[SCAN] (11-20)-oriented rhombohedral ordered ZnSe0.8Te0.2 surface in R3m, slab thickness = 6.0 Å: ionization potential = 5.71 eV
[PBE+D3(BJ)] rhombohedral BiSbSeTe2 in R3m, sheet, layer count 1 (remark: doubtful): ionization potential = 5.14 eV
[revPBE+D3] rhombohedral ordered AlP0.8As0.2 in R3m: hole effective mass (harmonic mean over directions) = 0.372 m_e
[r²SCAN+rVV10] tetragonal FeZr2, point defect Cu(Fe), sublattice concentration 1/8: density of electronic states g(E) within roughly 0.4 eV on either side of the Fermi level = 0.936 states/eV per atom
[GGA-PBEsol] (010)-oriented brookite TiO2 surface in Pbca, slab thickness = 13.8 Å: average nearest-neighbor distance = 1.867 angstrom, extent of the slab's atomic coordinates along the surface normal = 13.39 angstrom, shortest interatomic distance = 1.785 angstrom
[GGA-PBE] NaAuTe in P63/mmc, (11-20) surface, 4.7 Å film: calculated lowest direct band-gap energy E_dir = 0.536 eV
[PBE+U] (100)-oriented tetragonal CoF2 surface in P4_2/mnm, slab thickness = 9.2 Å (remark: doubtful: it includes the strain energy of another functional's geometry): surface energy = 0.61 J/m^2
[optB88-vdW] monoclinic ordered K3AuSi2.5Ge1.5 in Pm (remark: doubtful: it includes the strain energy of another functional's geometry): enthalpy of mixing ΔH_mix from the Pmmn end members K3AuGe4 and K3AuSi4 = 7.215 meV atom⁻¹
[GGA-PBE] (11-20)-oriented rhombohedral ScRbO2 surface in R-3m, slab thickness = 6.4 Å: calculated lowest direct band-gap energy E_dir = 2.594 eV
[r²SCAN+rVV10] monoclinic ordered WSe0.25Te1.75 in Pm: calculated largest spacing between adjacent energy levels near the Fermi level = 0.875 eV, calculated gap between the highest occupied and lowest unoccupied levels = 0.875 eV
[PBEsol0] trigonal Ag3Ca3PAs2 in P3, point defect As(Ag)^{×}, calculated in a cell of 27 atoms (remark: doubtful: the step to a band edge, which was taken from another method's bands, may not hold here): calculated gap between the highest occupied and lowest unoccupied levels = 0.000 eV
[GGA-PBE] (11-20)-oriented gray As surface in R-3m, slab thickness = 13.3 Å: surface energy = 0.66 J/m^2